According to rev-vdW-DF2, an AlBN2(11-20) slab (R3m) (7.2 Å film) has a conduction band minimum below the vacuum level of 3.2 eV.